First-principles data

Calculations on Au at a substitutional site in diamond-cubic germanium (No. 227) (at the measured lattice, charge 0, spin 1/2, about Cs symmetry, nucleus: Ge with 4 Ge at 2.45 Å, 4.0 Å from the atom with the most spin, mean of 2 alike) with r2SCAN on HSE06 geometries (remark: sensitive to the k-mesh; rough, as it's sensitive to the k-mesh; the isotropic part lacks core polarization) yield an isotropic ⁷³Ge hyperfine constant of -7.97 MHz and a uniaxial part (A∥ − A_iso)/2 of the Ge-73 hyperfine tensor of -2.18 MHz.